First-principles data

We ran RPA@r²SCAN on tetragonal TiRhAl2 (space group P4mm) and found that its formation energy is -0.58 eV/atom.
When rhombohedral ordered Cd0.2Hg0.6Zn0.2S (space group R3m) (at 1 GPa) is calculated with Stillinger-Weber (force field), the lowest optical phonon at the zone centre (negative if imaginary) is 35.71 cm⁻¹.